Calculations on the 197Au Mössbauer spectrum of RbCeAuTe3 [Cmcm] with r2SCAN+rVV10 yield a quadrupole splitting (Au) of -0.57 mm/s, a field gradient Vzz (Au) of -5.40 ×10²¹ V/m² and a field gradient's asymmetry (Au) of 0.07.
With r2SCAN, we obtain for tetragonal LaNbSi [I4/mmm] a quadrupole coupling size (Nb) of 37.3 MHz and a highest NQR line (Nb) of 5.89 MHz.
With HSE06, we obtain for a vacancy on the Te sublattice in tetragonal Pb3SnTe4 [P4/mmm] (site 1d at 0.5 0.5 0.5) (remark: further charges may be stable) a transition level above valence band (+2/0) of 0.34 eV and a transition level below conduction band (+2/0) of 0.31 eV.
With r2SCAN with spin–orbit coupling, we obtain for hexagonal MgMn6P4 [P-6m2] a magnetic anisotropy constant of 0.030 MJ/m³ and a magnetic anisotropy energy of 0.0044 meV per magnetic atom.